As measured, WB2 (hexagonal) has a density of 12.75 g/cm³.
Q: What does r2SCAN give for ReB2-type tungsten diboride?
A: The density is 11.93 g/cm³, the cohesive energy is 7.15 eV/atom and the states at Fermi level is 0.11 per eV per atom.

Task: estimate the r2SCAN result for LuSn2NbO6 in R-3.
Answer: density 7.08 g/cm³ and cohesive energy 5.83 eV/atom

Q: What does r2SCAN give for LiB3 in P4/mbm?
A: The density is 1.78 g/cm³, the energy above competing phases is -80 meV/atom, the cohesive energy is 5.31 eV/atom and the states at Fermi level is 0.01 per eV per atom.

Q: What does PBE give for TiFeP in Pnma?
A: The density is 6.08 g/cm³, the energy above competing phases is -103 meV/atom, the cohesive energy is 5.64 eV/atom and the states at Fermi level is 0.91 per eV per atom.

Measurements on B2H6 (phase not stated) find a density of 0.577 g/cm³ (90 K, solid).
Task: estimate the r2SCAN+D4 result for diborane (B₂H₆) in P2₁/c, #14.
Answer: density 0.64 g/cm³

Q: What does r2SCAN+U give for NaGdTi2O6 in Pmn21?
A: The density is 5.55 g/cm³.

Task: estimate the r2SCAN result for BaBr₆ in C2/c, #15.
Answer: density 4.03 g/cm³ and cohesive energy 2.49 eV/atom

Task: estimate the r2SCAN+U result for Co₃O₅ in C2/c, #15.
Answer: density 6.29 g/cm³ and energy above competing phases 93 meV/atom

Q: What does r2SCAN give for KMnH3 in P63/mmc?
A: The density is 2.22 g/cm³, the energy above competing phases is 32 meV/atom, the cohesive energy is 2.38 eV/atom and the states at Fermi level is 0.31 per eV per atom.

Task: estimate the PBE result for ScHfNi in Fmmm.
Answer: density 8.50 g/cm³, energy above competing phases 60 meV/atom, cohesive energy 5.39 eV/atom and states at Fermi level 1.28 per eV per atom

Task: estimate the PBE result for CeTcSi₂ in P2₁/m, #11.
Answer: density 6.54 g/cm³, energy above competing phases 32 meV/atom, cohesive energy 5.76 eV/atom and states at Fermi level 1.34 per eV per atom

Task: estimate the r2SCAN result for TlAuCl₆ in F4̄3m, #216.
Answer: density 4.26 g/cm³, energy above competing phases 156 meV/atom and cohesive energy 2.15 eV/atom

Task: estimate the r2SCAN result for Ti₄Fe₃CoH in I4mm, #107.
Answer: density 6.37 g/cm³, energy above competing phases 58 meV/atom, cohesive energy 4.69 eV/atom and states at Fermi level 0.44 per eV per atom

Task: estimate the rev-vdW-DF2 result for lithium difluorophosphate (LiPO₂F₂) in C2/m, #12.
Answer: density 2.02 g/cm³ and energy above competing phases -20 meV/atom

Q: What does PBE give for SnRu₂TeS₂ in Pc, #7?
A: The density is 7.45 g/cm³ and the cohesive energy is 4.58 eV/atom.

Task: estimate the r2SCAN+U result for cesium hexafluorocobaltate(IV) (Cs₂CoF₆) in Fm3̄m, #225.
Answer: density 4.13 g/cm³

Experimentally, SrH2 (Pnma) has a cohesive energy of 2.69 eV per atom. Experimentally, SrH2 (orthorhombic, Pnma) has a density of 3.26 g/cm³.
Task: estimate the r2SCAN result for Ni2In-type strontium hydride.
Answer: density 3.58 g/cm³, energy above competing phases 45 meV/atom and cohesive energy 2.77 eV/atom

Q: What does r2SCAN+rVV10 give for Tl₃HgCl₅ in Fm3̄m, #225?
A: The density is 5.07 g/cm³, the energy above competing phases is 120 meV/atom and the cohesive energy is 2.59 eV/atom.

Task: estimate the r2SCAN result for ScRu₂Si₂ in Pbcm, #57.
Answer: density 6.89 g/cm³, cohesive energy 6.05 eV/atom and states at Fermi level 0.11 per eV per atom

Task: estimate the r2SCAN+U+rVV10 result for K₃VO₃(OH) in P2₁/m, #11.
Answer: density 2.87 g/cm³ and energy above competing phases 83 meV/atom

Task: estimate the r2SCAN+U result for MgCdFeO4 in C2/c.
Answer: density 5.22 g/cm³ and energy above competing phases 41 meV/atom

Q: What does PBE give for Ta₃MoB₄ in Pmm2, #25?
A: The density is 12.74 g/cm³, the energy above competing phases is 3 meV/atom, the cohesive energy is 7.71 eV/atom and the states at Fermi level is 0.34 per eV per atom.

Task: estimate the r2SCAN result for CaB₂C₆ in P6/mmm, #191.
Answer: density 2.15 g/cm³, cohesive energy 6.90 eV/atom and states at Fermi level 0.04 per eV per atom

Q: What does PBE give for CsFeSeO4 in C2?
A: The density is 3.66 g/cm³, the energy above competing phases is 40 meV/atom and the cohesive energy is 4.19 eV/atom.